First-principles data

When AgAlTe2 (space group R-3m) is calculated with DFT (PBEsol), the lowest optical phonon at the zone centre (negative if imaginary) is 61.50 cm⁻¹, the resistivity from phonons at 300 K (in the basal plane) is 65.69 μΩ cm, the resistivity from phonons at 300 K (along c) is 50.60 μΩ cm, the electron-phonon coupling constant λ is 0.667 and the electrons' mean free path at 300 K is 3.918 nm. We ran DFT (PBEsol) on CoGeSTe (space group Cm) (at the lattice parameters of SnGeSTe) and found that its lowest optical phonon at the zone centre (negative if imaginary) is 19.43 cm⁻¹. When YPSe4 (space group P-1) (at 0.5 GPa) is calculated with rVV10, the lowest optical phonon at the zone centre (negative if imaginary) is 51.50 cm⁻¹. We ran DFT (PBEsol) on Li2HgBr4 (space group I-42m) (external pressure of 1.5 GPa) and found that its lowest optical phonon at the zone centre (negative if imaginary) is 41.59 cm⁻¹, its mean electronic relative permittivity is 3.982, its long-wavelength refractive index (mean over directions) is 1.995 and its birefringence (extraordinary less ordinary index) is -0.049. When Rb2PdAsP (space group P21/m) is calculated with DFT (r2SCAN), the lowest optical phonon at the zone centre (negative if imaginary) is 47.91 cm⁻¹. We ran hybrid DFT (HSE06) on NiSiO3 (space group R-3) (-2.25% uniaxial strain along [0001], other dimensions held) and found that its lowest optical phonon at the zone centre (negative if imaginary) is 217.8 cm⁻¹. We ran HISS on TaRh2Al (space group P4/mmm) and found that its lowest optical phonon at the zone centre (negative if imaginary) is 132.6 cm⁻¹. We ran PET-OMat-S (machine-learned potential) on Mg3Pt2ZnSi2 (space group P3m1) and found that its lowest optical phonon at the zone centre (negative if imaginary) is 69.01 cm⁻¹. When MgSnPAs (space group R3m) is calculated with DFT (PBEsol), the lowest optical phonon at the zone centre (negative if imaginary) is 61.33 cm⁻¹. When Mg2SiO4 (space group Fddd) is calculated with DFT (PBEsol), the lowest optical phonon at the zone centre (negative if imaginary) is 82.88 cm⁻¹. We ran hybrid DFT (HSE06) on YNaSTe (space group R3m) and found that its lowest optical phonon at the zone centre (negative if imaginary) is 80.57 cm⁻¹. When InGa5Al2As8 (space group R3m) is calculated with DFT (r2SCAN), the lowest optical phonon at the zone centre (negative if imaginary) is 30.22 cm⁻¹. When chalcopyrite ZnGeAs2 (space group I-42d) (+2.4% biaxial strain in the (001) plane) is calculated with DFT (PBEsol), the lowest optical phonon at the zone centre (negative if imaginary) is 67.45 cm⁻¹. We ran HISS on Pd5Al (space group C2/m) and found that its lowest optical phonon at the zone centre (negative if imaginary) is 66.94 cm⁻¹. When ScHfRuFe (space group F-43m) is calculated with hybrid DFT (HSE06), the lowest optical phonon at the zone centre (negative if imaginary) is 176.2 cm⁻¹. When CaTiV2O8 (space group I-4m2) is calculated with DFT (PBEsol), the lowest optical phonon at the zone centre (negative if imaginary) is 79.38 cm⁻¹, the mean electronic relative permittivity is 5.870 and the long-wavelength refractive index (mean over directions) is 2.423. We ran DFT (r2SCAN) on Ga2Al2As3Sb (space group C2) ((001) in-plane biaxial strain of -2%) and found that its lowest optical phonon at the zone centre (negative if imaginary) is 78.87 cm⁻¹. When Ca2AlF8 (space group C2/m) (+3% shear deformation between [100] and [010]) is calculated with DFT (r2SCAN), the lowest optical phonon at the zone centre (negative if imaginary) is 100.3 cm⁻¹. We ran SevenNet-l3i5 (machine-learned potential) on PrIrPt (space group Imma) and found that its lowest optical phonon at the zone centre (negative if imaginary) is 51.29 cm⁻¹. When Ag2CdGeSe2Te2 (space group C2) is calculated with DFT (r2SCAN), the lowest optical phonon at the zone centre (negative if imaginary) is 27.81 cm⁻¹. When Na3TeF (space group Pm-3m) is calculated with DFT (r2SCAN), the lowest optical phonon at the zone centre (negative if imaginary) is 112.7 cm⁻¹. We ran DFT (r2SCAN) on CaY2Pt2Au (space group I4mm) and found that its lowest optical phonon at the zone centre (negative if imaginary) is 39.89 cm⁻¹. Experiment gives unstrained Ga2S3 (β, monoclinic, Cc) a size of the birefringence of 0.0239 (single crystal). Experiment gives unstrained Ga2S3 (γ, F-43m) an electronic permittivity of 5.8 (298 K, infrared reflectivity). When hexagonal Ga2S3 (space group P61) ((0001) in-plane biaxial strain of +2%) is calculated with DFT (PBEsol), the lowest optical phonon at the zone centre (negative if imaginary) is 42.67 cm⁻¹, the mean electronic relative permittivity is 6.105, the long-wavelength refractive index (mean over directions) is 2.471 and the birefringence (extraordinary less ordinary index) is 0.038. When FeNi2Se4 (space group C2/m) is calculated with DFT (r2SCAN) (remark: doubtful), the lowest optical phonon at the zone centre (negative if imaginary) is 95.71 cm⁻¹. We ran PET-OMAD-S (machine-learned potential) on BaGa3Sn (space group I4mm) and found that its lowest optical phonon at the zone centre (negative if imaginary) is 38.33 cm⁻¹. When B19′ NiTi (+2% [100] uniaxial strain, lateral dimensions fixed) is calculated with PET-OMAD-S (machine-learned potential), the lowest optical phonon at the zone centre (negative if imaginary) is 122.1 cm⁻¹. When LaBr2 (space group R3m) ((0001) in-plane biaxial strain of +1.2%) is calculated with rVV10, the lowest optical phonon at the zone centre (negative if imaginary) is 89.63 cm⁻¹. When TaNi (space group P21/m) is calculated with hybrid DFT (HSE06), the lowest optical phonon at the zone centre (negative if imaginary) is 63.31 cm⁻¹. When FeRhCoSi (space group F-43m) (+2% uniaxial strain along [001]) is calculated with DFT (PBEsol), the lowest optical phonon at the zone centre (negative if imaginary) is 105.2 cm⁻¹. We ran hybrid DFT (HSE06) on ScRh3 (space group P63/mmc) and found that its lowest optical phonon at the zone centre (negative if imaginary) is 109.4 cm⁻¹. When GeSi5C2 (space group R3m) is calculated with PET-MAD-S 1.6 (machine-learned potential), the lowest optical phonon at the zone centre (negative if imaginary) is 84.91 cm⁻¹. When SbBr3 (space group P-1) (external pressure of 2 GPa) is calculated with rVV10, the lowest optical phonon at the zone centre (negative if imaginary) is 33.98 cm⁻¹.